Computed values

We ran PBEsol on r2SCAN geometries on one impact of a neutral 25 eV Br atom on surface-fluorinated monoclinic HfO2(-111) (F areal density 18.3 nm⁻²) (incident along the normal, on a line that passes 1.14 Å from F 1.0 Å above the top and 1.30 Å from Hf 0.5 Å below the top, slab at 0 K) (remark: not checked against measurements; one trajectory, not a mean; too near zero to tell its sign) and found that its reaction energy for initial slab + free projectile → relaxed slab + outgoing species at rest is 0.00 eV.
When one impact of a neutral 25 eV Ar atom on hydrogen-terminated silicon (100) in the 2×1 reconstruction (one H at each end of every dimer) (incident along the normal, on a line that passes 0.35 Å from H 1.4 Å above the top and 0.28 Å from Si at the top, slab at 0 K) is calculated with r2SCAN+rVV10 on r2SCAN geometries (remark: not checked against measurements; not converged with the k-mesh; one trajectory, not a mean), the reaction energy for initial slab + free projectile → relaxed slab + outgoing species at rest is 7.88 eV.
We ran r2SCAN+rVV10 on r2SCAN geometries on one impact of a neutral 25 eV He atom on bare W(100) (incident along the normal, on a line that passes 1.86 Å from W at the top and 1.99 Å from W at the top, slab at 0 K) (remark: not checked against measurements; one trajectory, not a mean) and found that its residual energy change of the relaxed slab with the He and everything it emitted, at rest, versus the pristine slab and the isolated projectile is 6.14 eV.